{"compound": "Cd3Hg2SSe4", "space_group": "No. 160", "system": "uniaxial [0001] strain of -1%", "method": "Stillinger-Weber (force field)", "total energy per atom referenced to zero strain [meV/atom]": 0.683, "uniaxial tensile stress (negative in compression) [GPa]": -0.799}
{"compound": "V4N", "space_group": "No. 221", "system": "(110) in-plane biaxial strain of -1%", "method": "MACE-MPA-0 (machine-learned potential)", "total energy per atom referenced to zero strain [meV/atom]": 1.185, "mean biaxial stress (tension positive) [GPa]": -1.584}
{"compound": "Sc3Zn4Si4", "space_group": "Immm", "system": "-1.2% uniaxial strain along [010]", "method": "PET-OMAD-S (machine-learned potential)", "total energy per atom referenced to zero strain [meV/atom]": 0.665, "uniaxial tensile stress (negative in compression) [GPa]": -1.143}
{"compound": "CuSiP2", "space_group": "I-42d", "system": "-3.6% uniaxial strain along [100], other dimensions held", "method": "PET-OMAD-S (machine-learned potential)", "total energy per atom referenced to zero strain [meV/atom]": 8.050, "uniaxial tensile stress (negative in compression) [GPa]": -4.157}
{"compound": "orthorhombic tridymite (SiO2)", "space_group": "No. 20", "system": "(010) in-plane biaxial strain of +1.6%", "method": "r2SCAN", "total energy per atom referenced to zero strain [meV/atom]": 0.345, "mean biaxial stress (tension positive) [GPa]": 0.557}
{"compound": "Fe6SnSi", "space_group": "No. 123", "system": "uniaxial [110] strain of +2.4%", "method": "MACE-MPA-0 (machine-learned potential)", "total energy per atom referenced to zero strain [meV/atom]": 1.967, "uniaxial tensile stress (negative in compression) [GPa]": 2.047}
{"compound": "PtAg3Cu4", "space_group": "No. 25", "system": "+1.5% biaxial strain in (010), no Poisson relaxation", "method": "EAM (force field)", "total energy per atom referenced to zero strain [meV/atom]": 4.979, "mean biaxial stress (tension positive) [GPa]": 3.598}
{"compound": "delafossite AgInO2", "system": "under +3.6% shear between [11-20] and [0001]", "method": "r2SCAN", "total energy per atom referenced to zero strain [meV/atom]": 0.635, "tangential stress [GPa]": 0.355}
{"compound": "Cu3AgGa2Al2Te8", "space_group": "No. 5", "system": "(001) in-plane biaxial strain of -0.8%", "method": "r2SCAN", "total energy per atom referenced to zero strain [meV/atom]": 1.174, "mean biaxial stress (tension positive) [GPa]": -0.813}
{"compound": "Hf2STe3", "space_group": "C2/m", "system": "+3% biaxial strain in the (100) plane", "method": "r²SCAN+D3(BJ)", "total energy per atom referenced to zero strain [meV/atom]": 15.38, "mean biaxial stress (tension positive) [GPa]": 2.779}
{"compound": "BaNiO3", "space_group": "No. 186", "system": "(0001) in-plane biaxial strain of +2.25%", "method": "PBEsol", "remark": "doubtful", "total energy per atom referenced to zero strain [meV/atom]": 7.892}
{"compound": "Sn3Ge2Si7", "space_group": "No. 156", "system": "+2% biaxial strain in (11-20), no Poisson relaxation", "method": "PBEsol", "total energy per atom referenced to zero strain [meV/atom]": 9.550, "mean biaxial stress (tension positive) [GPa]": 3.110}